- Al₃GaP₄ (P4̄3m), Zn interstitial defect, ordered compound, μ_i set to the pure elements: rev-vdW-DF2 with HSE06 band edges (remark: a lower state may be missing; not checked against measurements) formation energy with Fermi level in mid gap 2.16 eV, most stable charge with Fermi level in mid gap 2 e
- initially clean Nb(110) after adsorption of 9.8 O atoms per nm², reaction O(g) → O(surface), A = 0.92 nm² per surface cell: r2SCAN+rVV10 (remark: this method missed its lab check) mean reaction energy (from zero up to this coverage) -7.82 eV
- AsIn (F4̄3m), uniaxial tension along [100] superimposed on a constant hydrostatic pressure of 8 GPa, other stress components relaxed, stress and strain relative to the hydrostatic state: DFT-PBEsol (remark: not checked against measurements; in r2SCAN an instability sets in before the peak) ideal tensile strength (first peak of the true stress) 14.5 GPa, engineering tensile strain at the peak stress 26.5 %
- the reaction CH3OH* → CH2OH* + H* on Ir(211) precovered with 1.6 (MeCp) per nm², 1.82 nm² cell: harmonic transition-state theory on r2SCAN+rVV10//rev-vdW-DF2 (remark: the same calculation in rev-vdW-DF2 missed its lab check on clean surfaces' barriers; any barrier to entering the layer is left out) log10 of the reaction probability per collision from the gas (300 °C, if the layer doesn't block it) -0.1
- clean ZnS(110) in the B3 (zinc-blende) structure, etch step *ZnBr + HBr(g) → *ZnBr-Br + H (on 1 S), where Br is shared with Zn (HBr splitting its H-Br bond; once the site has reacted with 1 HBr), A = 1.22 nm² per surface cell: ωB97M-V//r2SCAN+rVV10 (remark: not checked against measurements) adsorption energy before reaction (negative if bound) -0.71 eV, reaction energy (from the separated reactants to the product) -0.66 eV
- zinc-blende GaP (F-43m), N on P's site next to Te on P's site, charge +1, Cs symmetry: DFT (r2SCAN) mean distance from N to 4 Ga neighbours (for the defect's N, 64-site cell, one k-point) 2.058 Å, net spin moment 0 μB
- amorphous In-Ga-Zn oxide (In:Ga:Zn = 2:3:1), O atom (bonded to 2 In and 1 Ga at 1.88 to 2.16 Å), defect-free, quenched sample 4: LAK on r2SCAN geometries (remark: such values missed their lab check; a learned potential made the glass) quadrupole coupling C_Q of ¹⁷O 4.98 MHz
- hexagonal La₂O₃, substitutional Zn on the La site, charge 0, spin 1/2, about Cs symmetry, nucleus: La with 7 O at 2.32 to 2.84 Å, 5.28 Å from the atom with the most spin, mean of 2 alike: PBEsol on HSE06 geometries (remark: a lower, rearranged state exists) net spin on the atom (in its Voronoi cell) 0.001 electrons
- rearranged form of hydroxylated tetragonal SrTiO3(001), SrO-ended, with OH that bridge two Sr and lattice OH, after adsorbing 3.3 HF per nm², removal of one surface atom as H2O(g), 1.21 nm² cell: r2SCAN+rVV10 (remark: not checked against measurements; an upper bound) removal energy (at the easiest site found, with any ligands taken from the surface) 1.15 eV
- bare NiSi (010) substrate (Pnma axes, b < a, c), C atom (bonded to O and Co, and to Si of the surface) of intact adsorbed dicobalt hexacarbonyl tert-butylacetylene, surface concentration Γ = 0.44 nm⁻²: r2SCAN on r2SCAN+rVV10 geometries (remark: the thin slab distorts; the surface is metastable, as it has a lower form; partly dissociated, with a bond stretched by over 18%; a bond of the surface opens) Bader charge of C (ground state) 0.44 e, Bader charge of C (with the core hole, counting its charge) -0.20 e, adsorbate's gain of Bader electrons with the core hole (which overstates the charge transfer) 0.91
- the second intermediate in the aqueous cleavage of the Si-N bond of Si(OH)F2-NHSiH3 (a cluster model of silicon nitride) by HF with H3PO4, 3 further explicit waters, etchant at 1 mol/L, its parts already together, associative path; at this point: adduct: ωB97M-V/SMD//B3LYP-D4 Si-N Wiberg bond order (bond to the leaving group) 0.46, intrinsic atomic orbital charge on the central Si 2.01 e, intrinsic atomic orbital charge on the leaving N -0.95 e
- the aqueous cleavage of the Si-H bond of SiH2(SiH3)-H (a cluster model of silicon) by OH⁻ with N(CH3)4⁺, 3 further explicit waters, etchant at 1 mol/L, its parts already together, associative path: r2SCAN-D4/SMD//B3LYP-D4 (remark: this method missed its lab check) Gibbs energy barrier at 25 °C (largest rise from the reactants or any minimum reached first) 53.8 kJ/mol, log10 of the Eyring rate per bond in s⁻¹ (25 °C, 1 mol/L of preassociated etchant) 3.4
- GaN, substitutional S on the N site neighboring substitutional Mn on the Ga site, charge 0, spin 5/2, about Cs symmetry, nucleus: Mn with 3 N at 2.02 to 2.03 Å and 1 S at 2.33 Å, part of the defect and with the most spin: hybrid DFT (HSE06) (remark: transition-metal guests' couplings missed their lab check; the orbital term is left out, and may be large) isotropic ⁵⁵Mn hyperfine coupling a -69.7 MHz, axial ⁵⁵Mn hyperfine coupling b (A∥ = a + 2b) -3.37 MHz
- reaction AlH(N(CH₃)₂)2* → AlH(N(CH₃)₂)* + N(CH₃)₂* on Al/Ru-terminated RuAl(110): optB88-vdW//rev-vdW-DF2 (remark: the same calculation in rev-vdW-DF2 missed its lab check) activation barrier from the adsorbed reactant 0.59 eV, energy of the transition state relative to the gas-phase reactant -2.81 eV
- amorphous SiO2 with 4.1 OH per nm², band of the torsion of OH bonded to Si (one mode per cell) at the reacting site after the step O-H* + HfCl4 → O-HfCl3* + HCl, 1.5 nm² cell: DFT-PBEsol (remark: such values missed their lab check in r2SCAN+rVV10; one small patch, and a learned potential made the glass; the product may have lower forms; less sure, as it couples to atoms that were held) harmonic wavenumber 468 cm-1
- ordinary near-interface As–As bond in Al₂O₃/In₀.₅Ga₀.₅As(001) (As-terminated substrate), 1.2 Å into the In0.5Ga0.5As from interface 2, the lower As-terminated (001) face of In0.5Ga0.5As against Al2O3, total charge 0, reaction: among the atoms of As-As + HF, a step that breaks As-H, As-As and Al-F and forms As-As, As-H, Al-O, Al-F, O-Al and Al-F: HISS (remark: one path at one site in one model; not checked against measurements) reaction energy (final less initial state) -0.97 eV